Calculated properties

Task: estimate the r2SCAN meta-GGA result for the (10-14) face of rhombohedral SrPdCuAl in No. 160 (outermost layer Pd, subsurface SrAl).
Answer: electron work function 3.32 eV

Task: estimate the r2SCAN meta-GGA result for the (01-111) face of rhombohedral LiNbO2 in No. 160 (outermost layer O, subsurface Li).
Answer: electron work function 2.87 eV

Task: estimate the r²SCAN+rVV10 result for the (101) face of tetragonal La2Te in No. 139 (outermost layer half a plane of La, subsurface La and Te).
Answer: electron work function 2.80 eV

Q: What does r2SCAN meta-GGA give for the (101) face of CuAu-type MgIn (outermost layer MgIn, subsurface MgIn)?
A: The electron work function is 3.81 eV.

Q: What does r2SCAN meta-GGA give for the (111) face of orthorhombic La2Pt3Ge in No. 25 (outermost layer Pt, subsurface Pt and 2 La)?
A: The electron work function is 3.53 eV.

Q: What does r2SCAN meta-GGA give for the (101) face of tetragonal La2Pd4P3 in No. 119 (outermost layer La, subsurface Pd, La and P)?
A: The electron work function is 2.87 eV.

Q: What does r²SCAN+rVV10 give for the (100) face of tetragonal BaSr2SnO in No. 123 (outermost layer BaSrO, subsurface SrSn)?
A: The electron work function is 2.78 eV.

Task: estimate the r2SCAN meta-GGA result for the (110) face of cubic perovskite CsYbF3 in No. 221 (outermost layer 2 F, subsurface CsYbF).
Answer: electron work function 3.01 eV